Computed values

crystal; space group; functional; lowest optical phonon at the zone centre (negative if imaginary) [cm⁻¹]
Ir5Cu; P4/mmm; PBEsol; 73.93